| Crystal | Symmetry | Case | Theory | Remark | Calculated max. energy gap near E_F [eV] | Calculated E_LUMO − E_HOMO [eV] | measured |
|---|---|---|---|---|---|---|---|
| orthorhombic GaSBr | Pmn21 | - | DFT (r2SCAN) | - | 2.659 | 2.659 | - |
| NiAs-type BaO | P63/mmc | W substituting for Ba, 1 in 18 | TASK | doubtful: the moment doesn't fit the electron count, so bands are partly filled on this k-mesh | 2.388 | 0.000 | undoped BaO (Fm-3m): band gap 4.2 eV (single crystal) |